First-principles data

crystal & system & functional & remark & a_iso(²⁷Al) [MHz] & ²⁷Al anisotropic hyperfine constant b (A∥ = a + 2b) [MHz] \\
\hline
wurtzite AlN & pair made of Al-site Zr and Al-site B (Zr_Al–B_Al), charge -1, spin 1, about Cs symmetry, nucleus: Al with 4 N at 1.83 to 1.92 Å, 3.45 Å from the atom with the most spin, mean of 2 alike & r2SCAN on HSE06 geometries & sensitive to the k-mesh; the isotropic part lacks core polarization & 12.0 & 0.67 \\